With r²SCAN+rVV10, we obtain for initially bare Rh(111), after adsorbing 4.0 O per nm² (0.75 nm² cell) (remark: from a provisional projection; r2SCAN+rVV10's magnetism here may be an artefact) an initial-state average ICOHP of the back bonds to Rh left unbroken, for surface Rh that gains 1 added O neighbors of -1.27 eV and a back-bond strength as mean ICOHP after modification, intact Rh–Rh bonds of surface Rh bonded to 1 added O of -1.14 eV.